DFT results

formula & method & remark & result \\
\hline
V3Sb(110) [Pm-3n]/Sb2Se3(100) [Pnma] interface & r2SCAN+rVV10 & this method failed a lab check: work of separation & work of separation 3.72 J/m² \\
YPt2(100) [Fd-3m]/YSb(100) [Fm-3m] interface & r2SCAN+rVV10 & - & work of separation 1.89 J/m²; shortest distance across 2.65 Å; contact potential 0.36 eV \\
AlGaN2(010) [Pmc2_1] [wurtzite (10-10)]/LiTa3O8(010) [C2/c] interface & r2SCAN+rVV10 & - & work of separation 2.06 J/m²; shortest distance across 1.94 Å; interface dipole 0.08 eV \\
Tl(0001) on MgB-ended MgB2(10−14) & r2SCAN+rVV10 & - & work of separation 1.21 J/m²; work of adhesion (at most twice the metal's surface energy) 0.94 J/m²; contact angle 0 degrees; spacing 2.07 Å \\
P63/mmc Hf(0001) on Im-3m K(110) & r2SCAN+rVV10 & - & work of separation 1.03 J/m²; shortest distance across 3.46 Å; contact potential 2.25 eV \\
Nb4O5(100) [P4_2/nmc]/Si2N2O(110) [Cmc2_1] interface & r2SCAN+rVV10 & this method failed a lab check: work of separation & work of separation 2.94 J/m² \\
Os(0001) on polar orthorhombic hafnia-type ZrO2(100) & r2SCAN+rVV10 & this method failed a lab check: a work of adhesion's change between two substrates & work of separation 1.77 J/m²; work of adhesion (at most twice the metal's surface energy) 1.77 J/m²; contact angle 121 degrees \\
LuPd(110) [Pm-3m]/Sb2Te(0001) [P-3m1] interface & r2SCAN+rVV10 & - & work of separation 1.39 J/m²; shortest distance across 2.56 Å; contact potential -0.85 eV \\
P63/mmc Er(0001) on Ia-3 Gd2O3(110) & r2SCAN+rVV10 & this method failed a lab check: work of separation & work of separation 1.89 J/m² \\
Bi2O3(010) [P2_1/c]/GeSb2Te4(0001) [R-3m] interface & r2SCAN+rVV10 & - & work of separation 0.27 J/m²; shortest distance across 3.09 Å; interface dipole -0.20 eV \\
PdHg(101) [P4/mmm]/PtCoO2(01-12) [R-3m] interface & r2SCAN+rVV10 & - & work of separation 1.58 J/m²; shortest distance across 2.19 Å; contact potential -0.20 eV \\
TaO2(110) [P4_2/mnm]/Sr2ZnN2(001) [I4/mmm] interface & r2SCAN+rVV10 & this method failed a lab check: work of separation & work of separation 0.86 J/m² \\
Pt3Si(11-1) [C2/m]/Pd5B2(100) [C2/c] interface & r2SCAN+rVV10 & - & work of separation 3.47 J/m²; shortest distance across 2.10 Å; contact potential 0.50 eV \\
SrO(100) [Fm-3m]/Mg3P2(100) [Ia-3] interface & r2SCAN+rVV10 & - & work of separation 0.81 J/m²; shortest distance across 1.87 Å; interface dipole -0.71 eV \\
HfN(100) [Fm-3m]/Sr4As2O(001) [I4/mmm] interface & r2SCAN+rVV10 & this method failed a lab check: work of separation & work of separation 0.83 J/m² \\
Ir(001) on CaF2(110) & r2SCAN+rVV10 & this method failed a lab check: a work of adhesion's change between two substrates & work of separation 0.70 J/m²; work of adhesion (at most twice the metal's surface energy) 0.70 J/m²; contact angle 143 degrees \\
P6/mmm CoSn(10-10) on Pm-3m SrTiO3(110) & r2SCAN+rVV10 & this method failed a lab check: work of separation & work of separation 1.06 J/m² \\
Cu2ZnSnS4(100) [I-4]/BaO(100) [Fm-3m] interface & r2SCAN+rVV10 & - & work of separation 0.64 J/m²; shortest distance across 1.71 Å; interface dipole 2.02 eV \\
Hf(0001) [P6_3/mmc]/ZnSnF6(01-12) [R-3] interface & r2SCAN+rVV10 & this method failed a lab check: work of separation & work of separation 3.94 J/m² \\
Y2BiO2(101) [I4/mmm]/TbZn(110) [Pm-3m] interface & r2SCAN+rVV10 & - & work of separation 1.77 J/m²; shortest distance across 2.12 Å; contact potential 0.03 eV \\
LaAlO3(110) [Pm-3m]/CdS(110) [F-43m] interface & r2SCAN+rVV10 & - & work of separation 0.59 J/m²; shortest distance across 2.21 Å; interface dipole -0.14 eV \\
InGaP2(100) [P-4m2] [zincblende (110)]/AgCoO2(10-10) [P6_3/mmc] interface & r2SCAN+rVV10 & - & work of separation 1.10 J/m²; shortest distance across 1.93 Å; interface dipole 0.06 eV \\
VTc(111) [Pm-3m]/Ru7B3(0001) [P6_3mc] interface & r2SCAN+rVV10 & - & work of separation 5.64 J/m²; shortest distance across 2.28 Å; contact potential -0.72 eV \\
Mo(110) on BaWO4(001) & r2SCAN+rVV10 & this method failed a lab check: a work of adhesion's change between two substrates & work of separation 1.32 J/m²; work of adhesion (at most twice the metal's surface energy) 1.32 J/m²; contact angle 128 degrees \\